Simulation summary

r2SCAN+rVV10 predicts that Ba2TeF2 (I4/mmm) has a vibrational Helmholtz energy A$_{vib}$ at 50 K of 26 meV per atom, a vibrational Helmholtz energy A$_{vib}$ at 100 K of 21 meV per atom, a vibrational Helmholtz energy A$_{vib}$ at 200 K of -3 meV per atom, a vibrational Helmholtz energy A$_{vib}$ at 298 K of -37 meV per atom, a vibrational Helmholtz energy A$_{vib}$ at 600 K of -186 meV per atom and a vibrational Helmholtz energy A$_{vib}$ at 1000 K of -444 meV per atom.
r2SCAN predicts that calcium bismuth oxide (CaBi$_{2}$O$_{6}$) (P4$_{2}$/mnm) has a vibrational Helmholtz energy A$_{vib}$ at 50 K of 59 meV per atom, a vibrational Helmholtz energy A$_{vib}$ at 100 K of 57 meV per atom, a vibrational Helmholtz energy A$_{vib}$ at 200 K of 46 meV per atom, a vibrational Helmholtz energy A$_{vib}$ at 298 K of 27 meV per atom, a vibrational Helmholtz energy A$_{vib}$ at 600 K of -69 meV per atom and a vibrational Helmholtz energy A$_{vib}$ at 1000 K of -252 meV per atom.
r2SCAN gives δ-BiB$_{3}$O$_{6}$ a vibrational Helmholtz energy A$_{vib}$ at 50 K of 113 meV per atom, a vibrational Helmholtz energy A$_{vib}$ at 100 K of 112 meV per atom, a vibrational Helmholtz energy A$_{vib}$ at 200 K of 107 meV per atom, a vibrational Helmholtz energy A$_{vib}$ at 298 K of 97 meV per atom, a vibrational Helmholtz energy A$_{vib}$ at 600 K of 40 meV per atom and a vibrational Helmholtz energy A$_{vib}$ at 1000 K of -83 meV per atom.
r2SCAN predicts that half-Heusler YNiBi has a vibrational Helmholtz energy A$_{vib}$ at 50 K of 24 meV per atom, a vibrational Helmholtz energy A$_{vib}$ at 100 K of 19 meV per atom, a vibrational Helmholtz energy A$_{vib}$ at 200 K of -3 meV per atom, a vibrational Helmholtz energy A$_{vib}$ at 298 K of -37 meV per atom, a vibrational Helmholtz energy A$_{vib}$ at 600 K of -186 meV per atom and a vibrational Helmholtz energy A$_{vib}$ at 1000 K of -442 meV per atom.
r2SCAN predicts that L12 Ni$_{3}$Ge has a vibrational Helmholtz energy A$_{vib}$ at 50 K of 36 meV per atom, a vibrational Helmholtz energy A$_{vib}$ at 100 K of 34 meV per atom, a vibrational Helmholtz energy A$_{vib}$ at 200 K of 19 meV per atom, a vibrational Helmholtz energy A$_{vib}$ at 298 K of -6 meV per atom, a vibrational Helmholtz energy A$_{vib}$ at 600 K of -126 meV per atom and a vibrational Helmholtz energy A$_{vib}$ at 1000 K of -343 meV per atom.
r2SCAN gives strontium zirconium oxide (Sr$_{2}$Zr$_{3}$O$_{8}$) (C2/m) a vibrational Helmholtz energy A$_{vib}$ at 50 K of 61 meV per atom, a vibrational Helmholtz energy A$_{vib}$ at 100 K of 59 meV per atom, a vibrational Helmholtz energy A$_{vib}$ at 200 K of 50 meV per atom, a vibrational Helmholtz energy A$_{vib}$ at 298 K of 32 meV per atom, a vibrational Helmholtz energy A$_{vib}$ at 600 K of -59 meV per atom and a vibrational Helmholtz energy A$_{vib}$ at 1000 K of -236 meV per atom.
r2SCAN predicts that L10 PdZn (P4/mmm) has a vibrational Helmholtz energy A$_{vib}$ at 50 K of 27 meV per atom, a vibrational Helmholtz energy A$_{vib}$ at 100 K of 22 meV per atom, a vibrational Helmholtz energy A$_{vib}$ at 200 K of 2 meV per atom, a vibrational Helmholtz energy A$_{vib}$ at 298 K of -30 meV per atom, a vibrational Helmholtz energy A$_{vib}$ at 600 K of -172 meV per atom and a vibrational Helmholtz energy A$_{vib}$ at 1000 K of -420 meV per atom.
r2SCAN+U predicts that KTl2UI6 (#146) has a vibrational Helmholtz energy A$_{vib}$ at 50 K of 6 meV per atom, a vibrational Helmholtz energy A$_{vib}$ at 100 K of -8 meV per atom, a vibrational Helmholtz energy A$_{vib}$ at 200 K of -53 meV per atom, a vibrational Helmholtz energy A$_{vib}$ at 298 K of -111 meV per atom, a vibrational Helmholtz energy A$_{vib}$ at 600 K of -332 meV per atom and a vibrational Helmholtz energy A$_{vib}$ at 1000 K of -685 meV per atom.
r2SCAN+rVV10 gives tin fluoride (SnF$_{4}$) (I4/mmm) a vibrational Helmholtz energy A$_{vib}$ at 50 K of 54 meV per atom, a vibrational Helmholtz energy A$_{vib}$ at 100 K of 52 meV per atom, a vibrational Helmholtz energy A$_{vib}$ at 200 K of 39 meV per atom, a vibrational Helmholtz energy A$_{vib}$ at 298 K of 17 meV per atom, a vibrational Helmholtz energy A$_{vib}$ at 600 K of -87 meV per atom and a vibrational Helmholtz energy A$_{vib}$ at 1000 K of -282 meV per atom.
r2SCAN+rVV10 predicts that InGeTe$_{3}$ (P-31m) has a vibrational Helmholtz energy A$_{vib}$ at 50 K of 20 meV per atom, a vibrational Helmholtz energy A$_{vib}$ at 100 K of 12 meV per atom, a vibrational Helmholtz energy A$_{vib}$ at 200 K of -17 meV per atom, a vibrational Helmholtz energy A$_{vib}$ at 298 K of -57 meV per atom, a vibrational Helmholtz energy A$_{vib}$ at 600 K of -226 meV per atom and a vibrational Helmholtz energy A$_{vib}$ at 1000 K of -509 meV per atom.
r2SCAN gives potassium tin oxide (K$_{2}$SnO$_{3}$) (Pnma) a vibrational Helmholtz energy A$_{vib}$ at 50 K of 49 meV per atom, a vibrational Helmholtz energy A$_{vib}$ at 100 K of 46 meV per atom, a vibrational Helmholtz energy A$_{vib}$ at 200 K of 31 meV per atom, a vibrational Helmholtz energy A$_{vib}$ at 298 K of 7 meV per atom, a vibrational Helmholtz energy A$_{vib}$ at 600 K of -107 meV per atom and a vibrational Helmholtz energy A$_{vib}$ at 1000 K of -314 meV per atom.
r2SCAN predicts that V8C7 (P4332) has a vibrational Helmholtz energy A$_{vib}$ at 50 K of 84 meV per atom, a vibrational Helmholtz energy A$_{vib}$ at 100 K of 84 meV per atom, a vibrational Helmholtz energy A$_{vib}$ at 200 K of 79 meV per atom, a vibrational Helmholtz energy A$_{vib}$ at 298 K of 69 meV per atom, a vibrational Helmholtz energy A$_{vib}$ at 600 K of 4 meV per atom and a vibrational Helmholtz energy A$_{vib}$ at 1000 K of -134 meV per atom.
r2SCAN gives Cs$_{2}$GeF$_{6}$ (Fm-3m) a vibrational Helmholtz energy A$_{vib}$ at 50 K of 46 meV per atom, a vibrational Helmholtz energy A$_{vib}$ at 100 K of 41 meV per atom, a vibrational Helmholtz energy A$_{vib}$ at 200 K of 21 meV per atom, a vibrational Helmholtz energy A$_{vib}$ at 298 K of -8 meV per atom, a vibrational Helmholtz energy A$_{vib}$ at 600 K of -135 meV per atom and a vibrational Helmholtz energy A$_{vib}$ at 1000 K of -361 meV per atom.
r2SCAN gives Mg4CdS5 (I-4m2) a vibrational Helmholtz energy A$_{vib}$ at 50 K of 43 meV per atom, a vibrational Helmholtz energy A$_{vib}$ at 100 K of 40 meV per atom, a vibrational Helmholtz energy A$_{vib}$ at 200 K of 26 meV per atom, a vibrational Helmholtz energy A$_{vib}$ at 298 K of 2 meV per atom, a vibrational Helmholtz energy A$_{vib}$ at 600 K of -113 meV per atom and a vibrational Helmholtz energy A$_{vib}$ at 1000 K of -322 meV per atom.
r2SCAN+rVV10 gives PbSnS3 (Pnma) a vibrational Helmholtz energy A$_{vib}$ at 50 K of 32 meV per atom, a vibrational Helmholtz energy A$_{vib}$ at 100 K of 27 meV per atom, a vibrational Helmholtz energy A$_{vib}$ at 200 K of 7 meV per atom, a vibrational Helmholtz energy A$_{vib}$ at 298 K of -24 meV per atom, a vibrational Helmholtz energy A$_{vib}$ at 600 K of -162 meV per atom and a vibrational Helmholtz energy A$_{vib}$ at 1000 K of -404 meV per atom.
r2SCAN gives RbSnIO$_{6}$ (P6$_{3}$22) a vibrational Helmholtz energy A$_{vib}$ at 50 K of 68 meV per atom, a vibrational Helmholtz energy A$_{vib}$ at 100 K of 66 meV per atom, a vibrational Helmholtz energy A$_{vib}$ at 200 K of 54 meV per atom, a vibrational Helmholtz energy A$_{vib}$ at 298 K of 36 meV per atom, a vibrational Helmholtz energy A$_{vib}$ at 600 K of -56 meV per atom and a vibrational Helmholtz energy A$_{vib}$ at 1000 K of -232 meV per atom.